tetragonal Pt$_4$ZnAlSi in #123 by r2SCAN meta-GGA → calculated band-gap energy 0.00 eV